Computed values

compound  symmetry  functional  remark  formation energy [eV/atom]
intermetallic Sr5Pb3  I4/mmm  r²SCAN  -  -0.45
intermetallic W2RuCu  I4/mmm  revPBE  doubtful: it includes the strain energy of another functional's geometry  0.28